DFT results

the formation of Ir(CH2CHCH2)(NH2)2(CO)3 from Ir(CH2CHCH2)(CO)3 and N2H4 by gas-phase oxidative addition was studied in ωB97X-D3(BJ), where its distance between the formerly bonded N atoms in the product equals 2.78 Å, its MBO of the cleaved N–N bond in the product equals 0.00, its length of the shorter newly formed Ir–N bond in the product equals 2.06 Å, its Mayer bond index of the shorter new Ir–N bond in the product equals 0.90, its equilibrium Ir-N distance of the longer new bond in the product equals 2.07 Å and its Mayer bond order of the longer newly formed Ir-N bond in the product equals 0.81.